Task: estimate the PBEsol result for Bi2Li3Mg2 (space group C2/m, #12).
Answer: average Mg-site bond length (5 nearest neighbors) 3.094 angstrom